DFT results

| crystal | space group | theory | formation energy [eV atom⁻¹] | experimental value |
|---|---|---|---|---|
| H₃PO₄ | #14 | PET-MAD (a learned potential that was trained on r2SCAN), at its own relaxed structure and not DFT's | -1.61 | formation enthalpy = -1284.4 kJ/mol, or -1.664 eV/atom (298 K) |